DFT results

crystal	symmetry	system	theory	total magnetic moment per atom [μ_B/atom]
MgSc2Co	P4/mmm	-	r²SCAN	0.25
Ir₅CoAl₄	P4/mmm, No. 123	(110) surface plane, 6.3 Å film	r²SCAN	0.31
NbFeSe2	P21/c	sheet, 2 layers	r2SCAN+D3(BJ)	0.49
ordered Y₂CoNi₃Si₀.₅Ge₃.₅	I-42m, No. 121	-	PBEsol	0.07